Simulation summary

crystal & symmetry & method & theoretical band gap [eV] \\
\hline
Hf1 S4 Zr1 & P$\bar{4}$m2 & GGA-PBE & 0.83 \\
C1 Hf1 N1 Nb1 & P3m1 & PW91 & 0.00 \\